Calculated properties

Sr<sub>3</sub>USc<sub>2</sub>P<sub>6</sub> [C2/m] | r²SCAN | computed minimum direct band gap: 0.91 eV | computed band-gap energy (incl. SOC): 0.68 eV
Tb5Au2Bi [I4/mcm] | r²SCAN | imaginary part of the dielectric constant due to interband transitions at 0.5 eV: 53 | imaginary part of the dielectric constant due to interband transitions at 0.75 eV: 46 | imaginary part of the dielectric constant due to interband transitions at 1 eV: 36 | imaginary part of the dielectric constant due to interband transitions at 1.25 eV: 26 | imaginary part of the dielectric constant due to interband transitions at 1.5 eV: 20 | imaginary part of the dielectric constant due to interband transitions at 2 eV: 12
Sc<sub>6</sub>PtGa<sub>2</sub> [Immm] | r²SCAN | net magnetic moment μ: 0.07 μ_B/atom
Rh2HfGa [I4/mmm] | r²SCAN | shear elastic modulus: 84.3 GPa | Young modulus: 223 GPa | Poisson's ratio ν: 0.32 | mass density: 12.3 g/cm³ | bulk modulus −V(∂P/∂V): 206 GPa | universal anisotropy index A^U: 0.63
TiV<sub>3</sub>Mo<sub>4</sub> [P4/mmm] | r²SCAN | unscreened free-electron (Drude) plasma energy: 7.51 eV | energy of the lowest plasmon mode: 11.21 eV | −ε<sub>1</sub>/ε<sub>2</sub> at 633 nm: 0.02 | solar absorptance at zero transmittance: 32 % | luminous transmittance of a 10 nm thick film: 15 % | energy width ΔE of the hyperbolic window: 0.00 eV
Th<sub>7</sub>Co<sub>3</sub> [P6<sub>3</sub>mc] | r²SCAN | orbital-resolved DOS at E<sub>F</sub> for Th 6d (eV⁻¹ per Th atom): 0.86 | orbital-resolved DOS at E<sub>F</sub> for Th 5f (eV⁻¹ per Th atom): 0.32 | orbital-resolved DOS at E<sub>F</sub> for Co 3d (eV⁻¹ per Co atom): 0.57
AgBiO<sub>2</sub> [C2/m] | r²SCAN | n(O 2p) per atom summed over filled states: 5.0 | centre of gravity of the occupied O 2p states with respect to the top of the valence band: -2.84 eV
CaAs<sub>2</sub> [Pnma] | r²SCAN | Fermi-level density of states: 0.072 per eV per atom
LiAg<sub>2</sub>Ge [Fm-3m] | r²SCAN | shear elastic modulus: 24.7 GPa | Young modulus: 66.9 GPa | Poisson's ratio ν: 0.35 | mass density: 7.62 g/cm³ | bulk modulus −V(∂P/∂V): 76.0 GPa | universal anisotropy index A^U: 6.2
Hf6Ru5Ir [Immm] | r²SCAN | minimum Hf–Ru interatomic distance: 2.79 Å | minimum Hf–Ir interatomic distance: 2.81 Å
V<sub>3</sub>F<sub>10</sub> [Pmma] | HSE06 | computed single-spin-channel band gap: 6.53 eV
HfTi<sub>4</sub>S<sub>8</sub> [R-3m] | r²SCAN | DOS at the Fermi level (SOC included): 0.52 per eV per atom | cohesive energy per atom with spin-orbit coupling (SOC): 5.34 eV per atom
C<sub>18</sub>H<sub>22</sub>N<sub>4</sub>O<sub>8</sub> [P-1] | r²SCAN+rVV10 shifted to the HSE06 gap | n(589 nm) at 26° from the b axis: 1.52 | refractive index at 589 nm in a direction 46° from the a axis: 1.98 | principal index of refraction at λ = 589 nm with vibration direction 45° from c: 2.21
Ca<sub>2</sub>PdCuN [P4/mmm] | r²SCAN | minimum Cu–N interatomic distance: 1.85 Å | minimum Ca–N interatomic distance: 2.46 Å | minimum Ca–Pd interatomic distance: 3.07 Å
Mn<sub>3</sub>CrTe<sub>4</sub> [P-3m1] | r²SCAN | unscreened free-electron (Drude) plasma energy: 1.28 eV | minimum unscreened plasma energy over polarizations: 1.15 eV | energy of the lowest plasmon mode: 16.34 eV | solar absorptance at zero transmittance: 63 % | luminous transmittance of a 10 nm thick film: 37 % | energy width ΔE of the hyperbolic window: 0.00 eV
C<sub>16</sub>H<sub>18</sub>Au<sub>2</sub>Cl<sub>2</sub>S<sub>2</sub> [P2<sub>1</sub>/c] | r²SCAN+rVV10 | computed smallest direct gap including spin–orbit coupling (SOC): 3.83 eV